RPBE//rev-vdW-DF2 run on CH3NCH2* → CH3NCH* + H* on Mo(111) (remark: not checked against measurements) finished: Δ_rE for separately adsorbed species = 0.03 eV
HISS run on O vacancy that has trapped two H in amorphous InGaZnO4 (remark: a learned potential made the glass; not checked against measurements; a larger cell would probably lower r2SCAN's barrier at some sites) finished: standard deviation among sites of the lowest energy barrier for two metal-bonded hydrogen atoms to combine into H2 in a single hop (charge 0) = 0.19 eV
RPBE//rev-vdW-DF2 run on CH3NCCH2 adsorbed on the Ru (10-11) facet (remark: the same calculation in rev-vdW-DF2 missed its lab check) finished: ΔE_ads (negative for stable adsorption) = -2.14 eV, reaction energy to form it from the gases CH4, NH3 and H2 = 3.23 eV
transition-state theory on r2SCAN+rVV10 run on densified SiO2 glass, one Kr atom, diffusion bottleneck of a single cell, in an Si9O9 ring, centered 2.16 Å from the closest atom of the guest-free glass, closest contact d(Kr–O) = 2.62 Å (remark: not checked against measurements; the glass is a bond-switching model; uncertain by an order of magnitude or more; a real film may be far more permeable) finished: cell-specific log10 permeability (mol/(m s Pa), dilute gas, T = 25 °C) = -66.9, cell-specific log10 permeability (mol/(m s Pa), dilute gas, T = 200 °C) = -47.6, cell-specific log10 permeability (mol/(m s Pa), dilute gas, T = 400 °C) = -37.8, cell-specific log10 permeability (mol/(m s Pa), dilute gas, T = 900 °C) = -27.8
HSE run on rutile GeO2 (P42/mnm, #136), N_O center, charge +2, spin 1/2, about C1 symmetry, nucleus: Ge with 5 O at 1.83 to 1.91 Å and 1 N at 2.04 Å, 2.04 Å from the atom with the most spin (remark: this charge is never the stable one) finished: ⁷³Ge quadrupolar coupling constant = 14.7 MHz, asymmetry parameter of the electric-field-gradient (EFG) tensor = 0.67, net spin within the atom's Voronoi cell = -0.004 electrons, s-projected spin magnetization within the atom's PAW sphere = -0.003 electrons, local p-channel spin population (PAW-sphere projection) = -0.005 electrons
r²SCAN run on α-Si3N4 (P31c), Pd on Si's site, on the 6c site with 4 N neighbours at a mean 1.74 Å finished: nearest-neighbour distance d_NN of Pd (neighbour: N), charge -4 = 2.06 Å, off-center displacement of Pd (charge state -4) = 0.74 Å
HSE06 on r2SCAN geometries run on amorphous In-Ga-Zn-O (In:Ga:Zn = 1:4:1), Ga atom (neighbours O at 1.82, 1.86, 1.88 and 1.88 Å; nearest metal Ga at 2.82 Å; 4.3 Å from the defect) at an O vacancy (charge +1; the missing O was bonded to 1 In and 3 Ga; nearest metals Ga at 1.8 Å, Ga at 2.1 Å, Ga at 2.5 Å, In at 2.5 Å and Ga at 3.2 Å) (remark: not checked against measurements; a learned potential made the glass; this method's Ga and In couplings were 30 to 70% too small in two measured radicals; the isotropic part lacks core polarization; this form is never the stable one in HSE06) finished: Fermi contact term of the ⁶⁹Ga nucleus = 23.7 MHz, smallest-magnitude principal value of the ⁶⁹Ga hyperfine tensor = 22.5 MHz, intermediate-magnitude principal value of the ⁶⁹Ga hyperfine tensor = 22.8 MHz, largest-magnitude ⁶⁹Ga A-tensor principal component = 25.8 MHz
HSE06 on r2SCAN+rVV10 geometries run on polar orthorhombic (Pca21) Hf0.5Zr0.5O2 with Ce on 6.25% of the cation sites, (001) film at 0% biaxial strain, one quasi-random Hf15Zr15Ce2O64 cell, lowest unconstrained path found for polarization reversal in 32 formula units (remark: not checked against measurements) finished: switching barrier E_b = 42.7 meV per formula unit
r2SCAN on r2SCAN+rVV10 geometries run on unsupported 6-cation-layer HfO2 (110) slab cleaved from the tetragonal P42/nmc phase, indexed with a = 3.6 Å, b = 3.6 Å, c = 5.2 Å, coverage of 4 H2O per 26 Å² on each surface (remark: the same calculation in r2SCAN+rVV10 missed its lab check; the bare film was held to its symmetry) finished: adsorption energy per H2O relative to the bare film (negative if favorable) = -1.253 eV
LAK run on 6R-CaSi2, at the r2SCAN equilibrium geometry finished: v_F (Fermi-surface average) = 6.19 ×10⁵ m/s
rev-vdW-DF2 run on EtSH adsorbed on bare CoSi2(111), ending in a Si-Co-Si trilayer, molecular adsorbate, areal density 0.91 nm⁻² (remark: not checked against measurements) finished: binding energy to the surface (negative if bound) = -1.01 eV
r²SCAN run on amorphous In-Ga-Zn oxide (In:Ga:Zn = 2:1:1), O atom (bonded to 1 In, 1 Ga and 1 Zn; 2.74 Å from the defect) (the higher in shift of 2 such) at an O vacancy (charge +2; the missing O was bonded to 1 In and 2 Ga; nearest metals In at 2.0 Å, Ga at 2.6 Å, Ga at 2.7 Å, Zn at 3.1 Å and Zn at 3.3 Å) (remark: not checked against measurements; a learned potential made the glass; without the cell's charged background, about 0.2 eV higher per unit of positive charge; with the core hole its sign may differ) finished: initial-state chemical shift of the O 1s binding energy from its mean in the defect-free film = 0.20 eV, initial-state oxygen 1s core-electron binding energy minus that of the same atom without the defect = 0.18 eV
B2GP-PLYP-D3(BJ)//ωB97X-D3(BJ) run on the gas-phase ion-pair formation e⁻ + VOCl2 → VOCl⁺ + Cl⁻ + e⁻ (remark: not checked against measurements) finished: thermodynamic threshold (T = 0 K) = 9.31 eV
r²SCAN run on sapphire (Al2O3), (H_i–H_i) defect complex, C_i configuration in charge state 0 finished: length of the defect's H-H bond = 0.712 Å, total spin magnetic moment = 0 μ_B
rev-vdW-DF2//r2SCAN+rVV10 run on MgF2(110) slab, reaction Mg* + CO(g) → Mg(CO)* at a top Mg atom (originally bonded to 5 F), 1.58 nm² surface cell (remark: not checked against measurements) finished: ΔE_uptake of the ligand = -0.49 eV
r2SCAN + T-matrix and Boltzmann transport run on AlN, Fe_i center, charge state +1, 3 unpaired electrons, free-carrier scattering neglected, defect concentration 1 × 10²⁰ cm⁻³, T = 300 K, RTA (remark: this method missed its lab check on dopants that give free carriers; the defect's scattering is probably a little low; leaves out scattering by the defect's spin or reorientation) finished: 50% accumulation frequency of the lattice thermal conductivity = 3.1 THz, MFP below which phonons contribute 50% of the lattice thermal conductivity = 540 nm
r2SCAN+rVV10 run on Sr-substituted Pbca HfO2 (antipolar orthorhombic), Sr/(all cations) = 3.12%, compensating O vacancy site fraction = 1.56%, Hf31SrO63 SQS supercell, one configuration, matched to the polar phase's (111) plane at +3% biaxial strain, own lowest-energy orientation finished: ECN of Sr = 6.8, average bond distance of Sr to its bonded neighbors = 2.502 Å, ECN of Hf = 6.6, average bond distance of Hf to its bonded neighbors = 2.145 Å, ECN of O = 3.3, average bond distance of O to its bonded neighbors = 2.146 Å
r2SCAN-D4//ωB97X-D3(BJ) run on electron-impact ion-pair formation from gas-phase Te(SiH3)2 producing Te(SiH3)⁻ and SiH3⁺ (remark: not checked against measurements) finished: thermodynamic threshold (T = 0 K) = 8.53 eV
GGA-PBEsol run on 4-atom tungsten cluster on the (111) surface of aluminum, most stable cluster geometry obtained, surface reaction not included (remark: the same calculation in r2SCAN+rVV10 missed its lab check; rests on an intact structure that is metastable against reacting with the surface) finished: energy gain per atom on clustering of isolated adatoms (positive if clustering is favourable) = 1.94 eV, E_detach (one atom to an isolated adatom) = 2.39 eV, excess energy per atom relative to the bulk metal = 2.54 eV, cluster binding energy per atom with respect to atoms in vacuum (> 0 if bound) = 6.60 eV
LDA run on BaCeO3 (perovskite), Pnma phase, no external stress, a ≤ b ≤ c in pseudocubic notation (remark: not checked against measurements) finished: avg. ∠M–X–M (X = anion linking MX₆ octahedra) = 153.9 deg, maximum deviation of the cell angles from 90° = 0.1 deg
CCSD(T)//PBE0-D3(BJ) run on gas-phase reaction WOI → WI + O (remark: not checked against measurements) finished: enthalpy of reaction at 298 K = 725.0 kJ/mol
a mean-field microkinetic model on optB88-vdW//rev-vdW-DF2 (worse than guessing on published processes) run on Ni(PF3)4/SiH4/H2 thermal ALD of NiSi (dosed in that order) on Ni/Si-terminated NiSi(111), doses: 10 Pa for 2 s then 100 Pa for 10 s then 100 Pa for 10 s, with 5 s purges (remark: this model missed its lab check; no growth of NiSi; that may be false, as this functional puts deposition too far uphill; not yet steady) finished: net GPC (Ni, 100 °C) = 0.00 atoms/nm², net GPC (Si, 100 °C) = 0.027 atoms/nm²
r2SCAN+rVV10 run on initially bare Si(100), with buckled dimers (p(2×2)), after adsorbing 6.8 HF per nm², 1.18 nm² cell (remark: a rebuilt layer, which a real surface needn't reach; this method missed its lab check on level shifts) finished: highest occupied state of the slab relative to the vacuum level = -6.23 eV, LUMO level of the slab relative to vacuum = -4.62 eV
ωB97M-V/C-PCM//B3LYP-D4 run on aqueous cleavage of the Si-C bond of Si(OH)3-CH2SiH3 (a cluster model of SiC or SiCO) by HF with H3O⁺, 3 further explicit waters, etchant at 1 mol/L, its parts already together, dissociative path (remark: this method missed its lab check; the change with temperature is unreliable) finished: log10 of the Eyring rate constant per bond (s⁻¹) at 80 °C and 1 M preassociated etchant = -11.1
PBEsol on r2SCAN+rVV10 geometries run on zero-bias MIM junction of FE Hf0.5Zr0.5O2(111) (Pca2_1) with Ru(0001) on both sides, 6 cation planes thick, ordered alloy, hcp Ru strained to fit the film, abrupt single-domain model, polarization counted from cubic fluorite, with 1/4 O removed for each outermost cation at its top interface, polarized away from the top interface (remark: not checked against measurements; includes any change in the interface's reconstruction) finished: formation energy of the O-deficient interface from the stoichiometric one, referenced to O2 at 0 K without correction = 3.51 eV per O removed
HSE run on B4C (Cm, #8), S_C center, Wyckoff 2a site, 6-fold coordinated by B, mean neighbour distance 1.74 Å finished: highest stable charge state = 2 e, minimum stable charge q_min = -2 e
ωB97X-D3(BJ) run on gaseous TeHEt, name: ethylhydridotellurium finished: ZPE = 1.976 eV
r2SCAN+rVV10 run on antipolar orthorhombic (Pbca) Hf0.5Zr0.5O2 with Gd on 6.25% of the cation sites and compensating vacancies on 1.56% of the O sites, clamped to the polar phase's (001) plane at -3% biaxial strain, in its own lowest orientation, one quasi-random Hf15Zr15Gd2O63 cell finished: ECN of O = 3.4, average bond distance of O to its bonded neighbors = 2.136 Å
GGA-PBEsol run on wurtzite-type AlN containing Zr at 6.25% of cation sites and charge-balancing cation vacancies at 2.08% of cation sites, (0001) film, -1% epitaxial strain, one Al44Zr3N48 SQS supercell (remark: not checked against measurements) finished: a-axis lattice constant = 3.126 Å, unit-cell edge c = 4.997 Å
DD-PBE0 on HSE06 geometries run on 4H-SiC (P63mc, #186), W_i center, 4H polytype, charge +1, spin 1/2, about C3v symmetry, nucleus: W with 6 C at 2.19 to 2.31 Å and 6 Si at 2.21 to 2.55 Å, part of the defect and with the most spin (remark: transition-metal guests' couplings missed their lab check; the orbital term is left out, and may be large; the isotropic part lacks core polarization) finished: axial hyperfine parameter b for ¹⁸³W (with A∥ = a + 2b) = 17.5 MHz
scalar-relativistic PBE0 run on two-atom system of uncharged Cl and Cu in free space, lowest potential curve found, separated-atom asymptote set to zero (remark: not checked against measurements) finished: interatomic potential at 1.1 Å = 37.13 eV, interatomic potential at 1.2 Å = 22.41 eV, interatomic potential at 1.3 Å = 12.67 eV, interatomic potential at 1.4 Å = 6.252 eV, interatomic potential at 1.5 Å = 2.097 eV, interatomic potential at 1.6 Å = -0.525 eV
transition-state theory on rev-vdW-DF2//r2SCAN+rVV10 run on clean C54-TiSi2(001), reaction Ru(tmm)(CO)3 → Ru(tmm)(CO)2* + CO* (Ru(tmm)(CO)3 = tricarbonyl(trimethylenemethane)ruthenium) at a full inhibitor layer of (dimethylamino)trimethylsilane (bound by SiMe3(NMe2) → SiC3H9* + C2H6N*; 1.3 per nm²), surface cell area 1.57 nm², p = 10 Pa (remark: not checked against measurements; from a constrained structure, not a true saddle; the inhibitors move aside, over an unknown barrier; the slab has a lower form; with estimated vibrations) finished: log10(k_rev/s⁻¹) at 250 °C = 11.2, base-10 logarithm of the per-site forward rate in s⁻¹ at 250 °C, assuming no reverse reaction = 4.1